{"compound": "HfO2(-111) (monoclinic, hydroxylated, 2.3 terminal OH nm⁻² + 2.3 bridging OH nm⁻²)", "system": "surface Hf atom (bonded to 6 O, and to N of the adsorbate; 1.5 Å below the adsorbate-free surface's top heavy atom; one of 2 alike) beside intact adsorbed Mo(NtBu)2(NMe2)2, coverage 0.57 per nm²", "method": "r²SCAN ΔSCF on r²SCAN+rVV10 geometries", "remark": "its lab check passed, but had no case like this; less sure for a transition metal in a compound", "core-level Hf 4f7/2 binding-energy shift (relative to the substrate's own line) [eV]": -0.07, "initial-state part of the Hf 4f7/2 shift (relative to the substrate's own line) [eV]": -0.06, "final-state (screening) part of the Hf 4f7/2 shift (relative to the substrate's own line) [eV]": -0.01}
{"compound": "OH-terminated m-ZrO2(001) (7.5 bridging OH nm⁻²)", "system": "Hf atom (in C6H17HfN2O; bonded to 2 N and O, and to 3 O of the surface) of the adsorbed product of the step O-Hf(NEtMe)3* + H2O → O-Hf(NEtMe)2(OH)* + HNEtMe (earlier: Hf(NEtMe)4 binds at O-H and loses NEtMe as HNEtMe), coverage 0.93 per nm²", "method": "PBEsol ΔSCF on r²SCAN+rVV10 geometries", "remark": "not checked against measurements; the product may have lower forms; less sure for a transition metal in a compound", "core-level Hf 4f7/2 binding-energy shift (relative to Hf bonded to 4 N in gaseous Hf(NEtMe)4) [eV]": 0.46}